Computed values

Within DFT-PBEsol, a neutral Cu vacancy (next to 3 Ga and 6 La) in LaCuGa (space group P31m) (supercell size: 27 atoms) is found to have a mean density of states in a window of roughly ±0.4 eV centred on EF of 0.600 states/eV per atom.
A (112̄0)-cut slab of RbBS₂ (~8 Å thick, outermost Rb replaced by K) was studied in sX-LDA, where its valence band maximum below the vacuum level equals 4.80 eV.
Within DFT-r2SCAN, the (100) surface of LaPdNiGe2 (space group P4/nmm) (4.2 Å film) is found to have a workfunction of 3.88 eV.
TaSn₂PtSe₈ (space group P3m1) was studied in r²SCAN+rVV10, where its unit-cell edge length a equals 7.431 Å and its unit-cell parameter c equals 24.24 Å.
Within DFT-r2SCAN, the MnAu₂Sn₆ (110) surface (space group Immm) (d_slab = 11.1 Å) is found to have a total magnetic moment per atom of 0.41 μ_B/atom.
Fe substituting for Mo (site 2 of 2) in ZrWMo2S8 (space group P3m1) (1 in 8) was studied in DFT-r2SCAN (remark: doubtful: it includes the strain energy of another functional's geometry), where its substitutional energy equals 3.16 eV.
Co substituting for Ni in Zr2NiGe2 (space group C2/m) (1 in 6) was studied in DFT-r2SCAN, where its unit-cell edge length a equals 9.882 Å, its b lattice parameter equals 3.959 Å, its unit-cell parameter c equals 9.705 Å, its average distance from the dopant site to its 4 nearest neighbors equals 2.371 Å and its volumetric strain based on volume per atom equals -0.080 %.
Within DFT-HSE06, Nb substituting for Ti (next to 6 N) in TiMoCN (space group P-3m1) (1 in 8) is found to have a substitutional energy of 1.10 eV.
An In-on-Al substitution (site 1 of 4) in AgAl₇ (space group R3̄m) (site fraction 1/28) was studied in HSEsol, where its mean density of states in a window of roughly ±0.4 eV centred on EF equals 0.317 states/eV per atom.
Cs₂InBiI₆ (space group R3̄) was studied in DFT (LDA), where its directionally averaged hole effective mass (harmonic mean) equals 0.117 mₑ.
A Cd-on-Au substitution in purple plague (AuAl₂) (space group Fm3̄m) (site fraction 1/8) was studied in vdW-DF-C09 (remark: doubtful: it includes the strain energy of another functional's geometry), where its substitutional energy equals 1.91 eV.
Mg11YCu (space group C2/m) was studied in HISS (remark: doubtful), where its mean density of states in a window of roughly ±0.4 eV centred on EF equals 0.403 states/eV per atom.